DFT results

At the HSE06 level, Pb substituting for Tl in HCuTlSeO5 (space group P21/m) (1 in 4) (remark: not the ground state) shows a calculated E_gap (HOMO-LUMO) of 0.338 eV, a total spin moment per cell of 3 μ_B and a largest atomic spin magnetic moment of 0.781 μ_B.

At the r2SCAN0 level, cadmium on the indium site in Al₄As₃InP₂ (space group #119) (1/5 substitution) shows a calculated E_gap (HOMO-LUMO) of 0.000 eV and a largest atomic spin magnetic moment of 0.082 μ_B.